Calculated properties

compound  symmetry  case  functional  remark  result
amorphous Ga-Zn-O with Ga:Zn = 5:1  -  Ga atom (bonded to 5 O; 3.30 Å from the defect) at an O vacancy holding one H (charge +1; as H on metal; the missing O was bonded to 3 Ga; nearest metals Ga at 1.7 Å, Ga at 2.3 Å, Ga at 2.5 Å, Ga at 2.9 Å and Ga at 3.3 Å)  DFT-r2SCAN  not checked against measurements; a learned potential made the glass; without the cell's charged background, about 0.2 eV higher per unit of positive charge; with the core hole its sign may differ  Ga 1s binding energy shift without final-state effects, relative to the Ga average in the defect-free film 0.09 eV; initial-state Ga 1s core-level binding energy shift relative to the same atom in the defect-free structure 0.03 eV
single Ti adatom on bare TiN(111), ending in Ti  -  -  rev-vdW-DF2  -  distance to the closest Ti atom at the transition state for the easiest surface hop 2.64 Å; adatom z coordinate at the saddle point of the easiest hop, with the clean surface's topmost atom at z = 0 2.06 Å; Bader charge in the transition state (TS) of the easiest hop 0.03 e; Hirshfeld spin moment (absolute value) of the diffusing adatom at the top of the lowest hopping barrier 1.70 Bohr magnetons
a 2-atom Bi cluster on Si(111), with one CH3 on each top Si atom  -  unreacted with the surface  rev-vdW-DF2  the same calculation in r2SCAN+rVV10 missed its lab check  total energy difference, heaped or upright configuration minus flat-lying configuration 0.07 eV
the product complex of the gas-phase ligand exchange VCl4 + Al(N(CH3)2)3 → V(N(CH3)2)Cl3 + Al(N(CH3)2)2Cl  -  doublet  PBE0-D3(BJ)//ωB97X-D3(BJ)  not checked against measurements  H_rel (298 K, separated reactants as zero) -251.1 kJ/mol
reaction AlH2(iPr-amd)* → AlH(iPr-amd)* + H* on Al/Cu-terminated η2-CuAl(001) (axes b < c < a)  -  iPr-amd: N,N'-diisopropylacetamidinate  harmonic transition-state theory on rev-vdW-DF2  this method missed its lab check on barriers  log10 of the forward rate constant in s⁻¹ at 200 °C 3.6; log10 of the forward rate constant in s⁻¹ at 300 °C 5.4; log10 of the forward rate constant in s⁻¹ at 400 °C 6.6; log10 kb (s⁻¹ per site, unit coverages) at 300 °C 5.5; log₁₀ of the surface reaction probability per collision from the gas phase at 300 °C 0.0
amorphous In-Ga-Zn-O (In:Ga:Zn = 3:1:1)  -  O atom (bonded to 3 In and 1 Ga at 1.95 to 2.24 Å), non-defective cell, melt-quench realization 6  r2SCAN with semicore states  such values missed their lab check; a learned potential made the glass  oxygen-17 quadrupolar coupling C_Q -1.79 MHz
N2H4(ads) → NH2NH(ads) + H(ads) on Ru(0001) with 2.0 nm⁻² of preadsorbed trimethylenemethane  -  1.02 nm² cell, tmm: trimethylenemethane  rev-vdW-DF2  -  transition-state N–H bond length for the bond being broken 1.50 Å; imaginary frequency of the transition state (magnitude, rigid slab) 1228 cm-1; q_Bader(ads) at the TS -0.20 e; zero-point energy correction to the forward activation energy -0.24 eV
pristine surface of amorphous Al2O3  -  surface Al atom (bonded to 5 O; 3.0 Å below the adsorbate-free surface's top heavy atom) beside reacted ZnEt2 (split into C2H5Zn (on O) and C2H5 (on Al)), surface concentration Γ = 0.90 nm⁻²  PBEsol ΔSCF on r2SCAN+rVV10 geometries  its lab check passed, but had no case like this; one small patch, and a learned potential made the glass; its calibration, in a metal, may not carry over; other products may be lower  Al 2p3/2 core-level binding energy (CLBE, from the surface's pre-adsorption vacuum level, aligned to one measured peak) 79.77 eV
clean InAs(110) with adsorbed HBr  -  adsorbed as the whole molecule, 0.64 per square nanometre  r2SCAN+rVV10  at best metastable, as a reacted form is lower in r2SCAN+rVV10  surface distortion energy 0.02 eV; ΔE_def of the adsorbate 0.00 eV; interaction energy of the deformed adsorbate and surface -0.41 eV; adsorption energy contribution from nonlocal vdW correlation -0.14 eV; zero-point vibrational energy difference upon adsorption 0.03 eV; maximum harmonic frequency of the adsorbate 2556 cm-1
surface reaction Mo(PF3)6(ads) → Mo(PF3)5(ads) + PF3(ads) on CO-covered Mo(110) (8.0 CO per nm²)  -  periodic surface cell of 1.75 square nanometres  r2SCAN+rVV10//rev-vdW-DF2  the same calculation in rev-vdW-DF2 missed its lab check on clean surfaces' barriers  activation barrier relative to the adsorbed reactant 1.70 eV; TS energy vs. gas-phase reactant 0.93 eV
cubic BN  -  sulfur atom occupying a nitrogen lattice site neighboring a boron-site vacancy, charge -1, spin 1/2, about C3v symmetry, nucleus: N with 4 B at 1.57 Å, 2.87 Å from the atom with the most spin, mean of 3 alike  DFT-HSE06  -  PAW-sphere p spin population of the atom 0.012 electrons
beta-Si3N4  P63/m  phosphorus atom occupying a silicon lattice site neighboring a titanium atom occupying a silicon lattice site, charge -2, spin 1/2, about C1 symmetry, nucleus: Si with 4 N at 1.67 to 1.75 Å, 3.1 Å from the atom with the most spin  DD-PBE0 on HSE06 geometries  -  local spin population from Voronoi analysis 0.004 electrons
amorphous In-Ga-O with In:Ga = 1:5  -  Ga atom (bonded to 5 O; 2.44 Å from the defect) at interstitial H (charge -1; as a hydroxyl; nearest metals Ga at 2.4 Å, Ga at 2.5 Å, Ga at 2.5 Å, Ga at 2.7 Å and Ga at 2.8 Å)  LAK on r2SCAN geometries  such values missed their lab check; a learned potential made the glass; metals trap two of the electrons, and in HSE06 such forms are almost never as stable as charge +1  ⁷¹Ga quadrupolar coupling constant C_Q -25.6 MHz
amorphous InGaZnO4 (cooled at 3 K/ps)  -  H that isn't a hydroxyl's at an O vacancy holding one H (charge 0; with one electron trapped on metals)  DFT-r2SCAN  not checked against measurements; a learned potential made the glass; such forms are almost never the stable ones; most sites may ionize in a larger cell; some sites aren't minima in HSE06; some sites have a separate and much higher structure than the next lower charge's  ¹H isotropic hfc, mean over 3 sites where it bonds to 2 Zn 91 MHz
cubic Y2O3  Ia-3  Ca on Y's site, charge 0, spin 1/2, on the Y site with 6 O at a mean 2.28 Å, about C1 symmetry, nucleus: O with 3 Y at 2.24 to 2.28 Å and 1 Ca at 2.37 Å, 2.96 Å from the atom with the most spin  DFT-HSE06  a lower, rearranged state exists  isotropic part of the ¹⁷O hyperfine tensor -3.01 MHz; anisotropic part b of the ¹⁷O hyperfine interaction (A∥ = a_iso + 2b) -4.78 MHz; ¹⁷O CQ 0.92 MHz; quadrupolar asymmetry parameter ηQ 0.86; local spin population from Voronoi analysis 0.027 electrons; s-orbital spin population in the atom's PAW sphere 0.001 electrons
amorphous In-Ga oxide (In:Ga = 3:1)  -  O atom (bonded to 3 In at 2.06 to 2.09 Å) (the lower in coupling of 2 such), defect-free, quenched sample 7  LAK on r2SCAN geometries  such values missed their lab check; a learned potential made the glass  oxygen-17 quadrupolar coupling C_Q 3.32 MHz
O vacancy near the interface of amorphous HfO2 on single-layer WS2  -  4.3 Å deep in the a-HfO2 layer measured from interface 2, bonded to 4 Hf  HSE06+D3(BJ)  one site in one model; one charge is only metastable; includes a wider rearrangement of the stack; not converged with the cell's size; a lower structure may be missing; this method missed its lab check  ε(+2/+1) − E_VBM (monolayer WS2) 3.01 eV; (+2/+1) CTL below the CBM of monolayer WS2 -0.94 eV; Fermi level above the amorphous HfO2 VBM at which charge states +2 and +1 have equal formation energy 4.33 eV; conduction band minimum of amorphous HfO2 minus the (+2/+1) charge transition level 1.23 eV; ε(+2/0) − E_VBM (monolayer WS2) 2.79 eV; (+2/0) CTL below the CBM of monolayer WS2 -0.72 eV
otherwise H-covered 3C-SiC(001)-2×1  -  reaction SiH3* → SiH2* + H* (decomposition of an adsorbed fragment; the group's H moves to a surface Si atom that is bonded to its site) at the two atoms of one dimer (Si-SiH3 and bare Si), 1.52 nm² cell  RPBE//r2SCAN+rVV10  r2SCAN+rVV10 missed its lab check on barriers  activation barrier 1.08 eV; reverse reaction barrier 1.00 eV
a-ZrO2/a-Al2O3 interface with a nearby oxygen vacancy  -  2.0 Å deep in the a-ZrO2 layer measured from interface 1, bonded to 3 Zr  DFT-HSE06  one site in one model; a metastable level; the glass itself may hold the carrier; a nearby site is lower; a lower state of another sort isn't counted; this method missed its lab check  Fermi level above the amorphous ZrO2 VBM at which charge states +1 and 0 have equal formation energy 4.21 eV; conduction band minimum of amorphous ZrO2 minus the (+1/0) charge transition level 0.86 eV; Fermi level above the amorphous Al2O3 VBM at which charge states +1 and 0 have equal formation energy 4.25 eV; conduction band minimum of amorphous Al2O3 minus the (+1/0) charge transition level 1.19 eV
isolated slab with 8 metal-atom layers built from bulk ferroelectric Pca21 Hf0.5Zr0.5O2 in the (011) orientation  -  alternating hafnium and zirconium planes, polar along c, oxygen atoms added in peroxide form, 3 for every 37 Å² of each face  r2SCAN+rVV10  not checked against measurements  cation interlayer relaxation Δd_7,8 vs. bulk (counted from the P+ surface) -7.4 %
wurtzite InN  P63mc  Pb on In's site  DD-RSH-CAM  a further charge may be stable; this method missed its lab check  upper limit of the stable charge-state range 1 e; lower limit of the stable charge states 0.00 e
amorphous In-Zn oxide (In:Zn = 2:1)  -  Zn atom (bonded to 4 O; 3.76 Å from the defect) at an O vacancy holding two H (charge +2; as one H on metal and a hydroxyl; the missing O was bonded to 4 In; nearest metals In at 2.1 Å, In at 2.3 Å, In at 2.3 Å, In at 2.7 Å and Zn at 3.7 Å)  LAK on r2SCAN geometries  such values missed their lab check; a learned potential made the glass  ⁶⁷Zn C_Q 17.5 MHz
ZnF2(110) carrying one additional ZnF2 formula unit  -  reaction Zn* + 2 F* + HBr(g) → ZnFBr(g) + HF(g) at the added Zn atom (originally bonded to 5 F), in-plane supercell area: 1.65 nm2  RPBE//r2SCAN+rVV10  r2SCAN+rVV10 missed its lab check on which materials etch  energy of the overall reaction per atom removed -0.07 eV
transition state in the aqueous cleavage of the Zr-N bond of ZrF3-NHZr(OH)3 (a cluster model of the oxidised surface of a nitride of Zr) by water  -  3 further explicit waters, in pure water, hydrolysis; at this point: Zr-N breaks  B3LYP-D4/C-PCM  -  Zr(central)–N(leaving) bond length 3.480 Å